DFT results

compound; case; method; remark; result
alpha-cristobalite SiO₂ (101) surface, single silanol coverage 4.9 /nm²; "reaction O-Hf(C5H5)(NMe2)2* + O3 → O-Hf(NMe2)2(C5H5O3)* (oxidant's insertion; following O-H* + HfCp(NMe2)3 → O-Hf(C5H5)(NMe2)2* + HNMe2; the grafted Hf is bonded to one O of the surface), 1.63 nm² cell"; transition-state theory on HSE06-D3(BJ)//r2SCAN+rVV10; "not checked against measurements; a lower path may exist; a spin crossing wasn't calculated; one determinant describes ozone poorly"; "log10 of the reaction rate per free site in s⁻¹ from the gas at 1 Torr and 100 °C -2.6; log10 of the reaction rate per free site in s⁻¹ from the gas at 1 Torr and 200 °C -1.9; log10 of the reaction rate per free site in s⁻¹ from the gas at 1 Torr and 300 °C -1.3; log10 of the reaction rate per free site in s⁻¹ from the gas at 1 Torr and 400 °C -1.0"
InGaZnO₄ in the amorphous phase; "O atom (bonded to 2 In and 1 Ga; to 2 In and 2 Ga without the defect; 2.37 Å from the defect) at interstitial H (charge -1; as a hydroxyl; nearest metals Ga at 2.4 Å, Zn at 2.7 Å, In at 2.7 Å, Ga at 2.9 Å and Ga at 3.0 Å)"; r2SCAN; "not checked against measurements; a learned potential made the glass; metals trap two of the electrons, and in HSE06 such forms are almost never as stable as charge +1; includes a lasting rearrangement of the glass; without the cell's charged background, about 0.2 eV higher per unit of positive charge; with the core hole its sign may differ"; "initial-state O 1s core-level binding energy shift relative to the O average in the defect-free film -0.16 eV; initial-state oxygen 1s core-electron binding energy minus that of the same atom without the defect -0.78 eV"